DFT results

## 4H-carborundum, Mg_Si-N_C complex, 4H polytype, charge +1, spin 1, on the hexagonal site of C and the quasi-cubic site of Si, about Cs symmetry, nucleus: C with 3 Si at 1.85 to 1.87 Å and 1 Mg at 2.13 Å, with the most spin, mean of 2 alike
HSE06 results
¹³C isotropic hyperfine parameter a_iso: 18.5 MHz
¹³C anisotropic hyperfine parameter b (A∥ = a + 2b): 21.2 MHz
net unpaired spin inside the atomic Voronoi polyhedron: 0.448 electrons
PAW-sphere s spin population of the atom: 0.013 electrons
N_p↑ − N_p↓ in the atom's PAW sphere: 0.242 electrons

## C (space group Fd-3m), N on C's site next to O on C's site, charge 0, spin 1/2, about Cs symmetry, nucleus: C with 4 C at 1.47 to 1.55 Å, 1.47 Å from the atom with the most spin, mean of 2 alike
HSE06 results
¹³C isotropic hyperfine parameter a_iso: -29.6 MHz
¹³C anisotropic hyperfine parameter b (A∥ = a + 2b): 1.12 MHz
net unpaired spin inside the atomic Voronoi polyhedron: -0.004 electrons
PAW-sphere s spin population of the atom: -0.005 electrons
N_p↑ − N_p↓ in the atom's PAW sphere: -0.020 electrons